DFT results

HSE06 ΔSCF on r2SCAN geometries run on h-BN, N_{B}–Al_{B} complex, at the measured lattice, charge +2, atom: Al with 4 N at 1.74 to 1.99 Å, part of the defect (remark: such values missed their lab check, which had only other elements) finished: Al 2p core-level shift with respect to Al_B in the 0 charge state = 2.60 eV
HSE06 ΔSCF on r2SCAN geometries run on hexagonal La2O3 [P-3m1], V_{La}–Al_{La} complex, charge -3, atom: Al with 4 O at 1.78 to 1.83 Å, part of the defect (remark: such values missed their lab check, which had only other elements) finished: Al 2p core-level shift with respect to Al_La in the 0 charge state = -0.48 eV
HSE06 ΔSCF run on Al2O3/4H-SiC(0001), Al atom (bonded to 1 H at 1.76 Å and 4 O at 1.78 to 1.96 Å; bonded to the added H; 1.6 Å into the amorphous Al2O3 from the interface at the Si face (0001) of 4H-SiC) at interstitial H (charge -1; 2.8 Å into the amorphous Al2O3 from the interface at the Si face (0001) of 4H-SiC) in a stack (remark: atoms' shifts narrowly missed their lab check; one small model of the interface; includes a wider rearrangement of the stack; atoms move off their sites; the frozen core made Al's shifts 12% off in test molecules) finished: Al 2p XPS peak shift toward higher binding energy from the average position inside the amorphous Al2O3 before the defect is introduced = -0.99 eV
r2SCAN ΔSCF on HSE06 geometries run on Al2O3 on Al0.25Ga0.75N(0001), Al atom (bonded to 5 O at 1.78 to 1.96 Å; bonded to the added O; 1.7 Å into the amorphous Al2O3 from the interface at the Ga face (0001) of Al0.25Ga0.75N) at a Ga dangling bond (backed by three N) with added OH (charge 0; 0.3 Å into the amorphous Al2O3 from the interface at the Ga face (0001) of Al0.25Ga0.75N) in a stack (remark: atoms' shifts narrowly missed their lab check; one small model of the interface; the glass has partly ordered; the frozen core made Al's shifts 12% off in test molecules) finished: Al 2p CLS vs. the same atom with the defect absent = -0.06 eV
r2SCAN ΔSCF run on m-HfO2(001) between two Ti3AlC(001) contacts, Al atom (bonded to 1 O at 1.86 Å and 6 Ti at 2.73 to 3.18 Å; 2.8 Å from the defect's centre; in the electrode's outer plane) at Si on Ti's site (in the electrode's outer plane) in a stack (remark: atoms' shifts narrowly missed their lab check; one small model of the interface; atoms move off their sites; the stack's own moments are left out; the frozen core made Al's shifts 12% off in test molecules) finished: Al 2p CLS vs. the average BE in the defect-free electrode interior = 0.97 eV
r2SCAN ΔSCF run on Al1 As1, Ti_{Al} defect, charge +1, atom: Al with 4 As at 2.45 to 2.50 Å, 4.0 Å from the defect (remark: such values missed their lab check, which had only other elements; one k-point can split like atoms by about 0.3 eV) finished: Al 2p core-level shift (CLS) referenced to the ideal bulk crystal = 0.35 eV, initial-state Al 2p binding-energy shift with respect to the pristine crystal = 0.37 eV, core-hole screening component of the aluminum 2p XPS chemical shift vs. the defect-free crystal = -0.02 eV
HSE06 ΔSCF on r2SCAN geometries run on α-Al2O3, La_{Al}–C_{Al} complex, charge +1, atom: Al with 6 O at 1.79 to 2.25 Å, 3.1 Å from the defect (remark: such values missed their lab check, which had only other elements) finished: Al 2p core-level shift (CLS) referenced to the ideal bulk crystal = 0.64 eV
PBEsol ΔSCF on HSE06 geometries run on pseudomorphic Al0.25Ga0.75N/GaN(0001), Al atom (bonded to 3 N at 1.81 to 1.82 Å; 2.4 Å from the defect's centre; 0.8 Å into the Al0.25Ga0.75N from the interface at the N face (000-1) of GaN) at an N vacancy (charge +3; 1.6 Å into the Al0.25Ga0.75N from the interface at the N face (000-1) of GaN) in a stack (remark: atoms' shifts narrowly missed their lab check; one small model of the interface; the alloy is an ordered stand-in; a final state kept from drawing electrons into an empty level; the frozen core made Al's shifts 12% off in test molecules) finished: Al 2p XPS chemical shift relative to the average binding energy inside defect-free Al0.25Ga0.75N = 1.58 eV, Al 2p binding energy shift due to initial-state effects, relative to the line averaged over the Al0.25Ga0.75N interior before the defect is introduced = 1.68 eV, final-state contribution to the Al 2p binding-energy shift relative to the mean line inside defect-free Al0.25Ga0.75N = -0.10 eV